Task: estimate the DD-PBE0 on HSE06 geometries result for S on O's site next to interstitial Cu in monoclinic HfO2 (P21/c) (charge +2, spin 1/2, on the O site with 3 Hf at a mean 2.08 Å, about C1 symmetry, nucleus: Cu with 3 O at 1.91 to 1.95 Å, 1 S at 2.25 Å and 2 Hf at 2.60 to 2.61 Å, part of the defect and with the most spin) (remark: transition-metal guests' couplings missed their lab check; the orbital term is left out, and may be large).
Answer: dipolar ⁶³Cu hyperfine coupling A_dip (A∥ = A_iso + 2A_dip) -223 MHz